formula	space group	case	theory	remark	electronic density of states near the Fermi level (within about 0.4 eV) [states/eV per atom]
TiSn2TaSe8	P2/m	-	r²SCAN+D3(BJ)	-	0.282
SnTe2	C2/m	Sb_{Te} center, 1 of 16 replaced	HSE03	-	0.534
Hf3AlC	Cmcm	-	PBEsol	-	0.574
WTiSi3C5	P3m1	N_{C} center (next to 1 Si and 3 Ti), 1 of 20 replaced	HSE06	doubtful: the cells may differ in a second way, such as a distortion that only some of them made, so their differences needn't come from the stated change	0.212